DFT results

Boltzmann equation in r2SCAN+rVV10 run on Ge2Te3 (P-31m, trigonal), temperature: 300 (remark: without scattering by electrons) finished: lattice thermal conductivity in its worst direction at 300 K by the Boltzmann equation in r2SCAN = 0.95 W/(m K), ratio of the best direction's lattice thermal conductivity to the worst's at 300 K by the Boltzmann equation in r2SCAN = 2.52